Formula  Symmetry  Method  net magnetic moment μ [μB per atom]
tetragonal As1 Gd4 Ni1  P4/mcc  PBE+U  5.17
monoclinic Na2 O13 V6  C2/m  r2SCAN meta-GGA  0.29